Simulation summary

| crystal | space group | method | density of states within about 0.2 eV of the Fermi level [states/eV per atom] |
|---|---|---|---|
| Ca₂LaCP | P4mm | LDA | 0.093 |